Computed values

Crystal; Symmetry; Theory; Scattering efficiency of the strongest Raman line between 1800 and 2800 cm⁻¹ [10⁻⁹ per cm and steradian]
K2ReH9; P-62m, no. 189; r2SCAN meta-GGA; 266.7